WC run on ordered Pt3Sb0.5As0.5 [No. 107] (remark: doubtful) finished: density of states within about 0.2 eV of the Fermi level = 0.385 states/eV per atom
Stillinger-Weber (force field) run on ordered Cd0.5Zn0.5Se0.5Te0.5 [No. 156], -4.5% strain along the [1-100] axis, no transverse cell relaxation finished: energy relative to the unstrained cell = 17.18 meV/atom, uniaxial stress, positive in tension = -4.720 GPa
GW (G0W0 from PBE) run on wurtzite AlN [P63mc], -1.6% uniaxial strain along [0001] finished: theoretical smallest direct gap = 5.682 eV; vs lab value: unstrained AlN (P63mc): band gap 6.02 eV
PET-OMAD-S (machine-learned potential) run on HfSi5N8 [No. 6] finished: lowest optical phonon at the zone centre (negative if imaginary) = 60.89 cm⁻¹
PET-OMat-S (machine-learned potential) run on YbGeP2 [P3m1] (remark: doubtful: the cells may differ in a second way, such as a distortion that only some of them made, so their differences needn't come from the stated change) finished: volume = 25.3 Å³ per atom
MACE-MPA-0 (machine-learned potential) run on CrMnSe2 [No. 44] finished: lowest optical phonon at the zone centre (negative if imaginary) = 79.32 cm⁻¹
DFT-PBEsol run on GeNiSi [No. 216], -1% biaxial strain parallel to (001) finished: volume = 14.1 Å³ per atom
DFT (LDA) run on Si2GeC [No. 8], +2% strain along the [010] axis, no transverse cell relaxation finished: density of states within about 0.2 eV of the Fermi level = 0.116 states/eV per atom, energy relative to the unstrained cell = 3.903 meV/atom, uniaxial stress, positive in tension = 4.170 GPa